SrCaAu2As2 (Pnnm) (pair: Ca Sr) was studied in PET-MAD, in a cluster expansion on structures that the potential relaxed and DFT didn't (remark: not scaled to DFT), where its degree of antisite disorder at T = 1000 K from an ML-potential cluster expansion rescaled to DFT equals 50 % and its ordering energy from an MLIP-based cluster expansion, scaled to DFT equals -1 meV atom⁻¹.
Ge2TcO6 (Pbcn) (pair: Ge Tc) was studied in PET-OMATPES, in a cluster expansion on structures that the potential relaxed and DFT didn't (remark: not scaled to DFT), where its degree of antisite disorder at T = 1000 K from an ML-potential cluster expansion rescaled to DFT equals 66.7 % and its ordering energy from an MLIP-based cluster expansion, scaled to DFT equals 5 meV atom⁻¹.